Q: What does rev-vdW-DF2 give for SiH [P-3m1, no. 164] (-2% biaxial strain in the (0001) plane)?
A: The effective mass of electrons is 0.30 m_e.

Q: What does PBE+D3 give for HgP2 [P21/c] (on the lattice of ZnP2) (remark: doubtful)?
A: The effective mass of electrons is 0.66 m_e.